Si0.5Ge0.5(100) (2×1) reconstruction with one Cl on each atom of the dimers, etch step (*Si)2GeCl2 + Cl2(g) → (*Si)GeCl3 + *SiCl (Cl2 breaking the Ge-Si back bond; once the site has reacted with 1 Cl2), initial first coordination shell of one Ge: Cl at 2.14, 2.24 Å and Si at 2.37, 2.46 Å, in-plane cell area 1.22 nm²
functional: transition-state theory on HSE06-D3(BJ)//r2SCAN+rVV10 with a CCSD(T) cluster correction
remark: r2SCAN+rVV10 missed its lab check on barriers; a lower path may exist; includes the strain of a crowded layer; one random arrangement of the alloy
lg(r/s⁻¹) per free surface site at 25 °C, starting from the gas at a pressure of 1 Torr: -10.7
lg(r/s⁻¹) per free surface site at 250 °C, starting from the gas at a pressure of 1 Torr: -5.1
lg(r/s⁻¹) per free surface site at 600 °C, starting from the gas at a pressure of 1 Torr: -2.1
log10 of the rate coefficient in s⁻¹ for crossing the activation barrier from the adsorbed state, 25 °C: -4.2
log10 of the rate coefficient in s⁻¹ for crossing the activation barrier from the adsorbed state, 250 °C: 2.5

Fe in Im-3m, no. 229, C–vacancy complex, FM, C with 5 Fe neighbors, vacancy formation energy included, C chemical potential from diamond
functional: r2SCAN on rescaled RPBE geometries
remark: not checked against measurements; this functional tends to overestimate metals' moments
solution energy E_sol excluding zero-point energy: 2.29 eV

(3-aminopropyl)triethoxysilane adsorbed on Ru(0001), with a full layer of H in fcc hollows, 0.63 intact molecules per nm²
functional: r2SCAN+rVV10
remark: at best metastable, as a reacted form is lower in r2SCAN+rVV10
E_def,surf: 0.28 eV
adsorbate distortion energy: 0.16 eV
interaction energy between the distorted adsorbate and distorted surface: -1.76 eV
dispersion component of the adsorption energy from the nonlocal correlation functional: -0.82 eV

indium zinc oxide (amorphous, 5 In per 1 Zn), In atom (bonded to 6 O at 2.06 to 2.35 Å), defect-free, melt-quenched sample 1
functional: LAK on r2SCAN geometries
remark: such values missed their lab check, which had only other elements; a learned potential made the glass
indium-115 quadrupolar coupling C_Q: 158 MHz

gas-phase reaction ZrCl3(StBu) → ZrCl3 + StBu
functional: PBE0-D3(BJ)
remark: not checked against measurements
BDE_298: 350.0 kJ mol⁻¹
reaction entropy ΔSr (298 K, 1 bar): 174 J/(mol K)

OSG (SiCOH) with a Si-CH2-Si to Si-O-Si ratio of 1:3 (Si32C16O48H32 cell), reaction Si-O + NH3 → Si-NH2 + H-O of one molecule with one Si-O bond, one typical site, d(Si–O) = 1.62 Å, ∠Si–O–Si = 144°, attacked Si coordination 4 O, leaving O coordination 2 Si, molecule not yet present
functional: r2SCAN+rVV10
remark: the glass is a bond-switching model
partial charge of the attacked silicon from Bader analysis: 3.27 e
Bader charge q(O) of the leaving atom: -1.64 e

tetragonal (P42/nmc) Hf0.5Zr0.5O2 co-doped with 12.5 at.% Sc and 12.5 at.% Ta (cation basis), fully relaxed, single Hf12Zr12Sc4Ta4O64 SQS
functional: DFT (PBEsol)
remark: the same calculation in r2SCAN+rVV10 missed its lab check; the tetragonal cell is distorted, and is tetragonal only on average
mean strain-clamped static permittivity, electronic plus ionic: 51.4
smallest principal component of the clamped static dielectric tensor: 21.3
intermediate principal clamped static permittivity ε^S: 53.3
maximum principal value of the clamped static dielectric tensor (constant strain): 79.6

ScAl3 in Pm-3m, no. 221, γ-line for a rigid shift of 1/2[1-10] on the (111) plane, d = 2.36 Å between the atomic planes on either side of the cut
functional: PBEsol on r2SCAN geometries
remark: not checked against measurements
γ_usf, relaxed parallel as well as perpendicular to the slip plane: 675 mJ/m²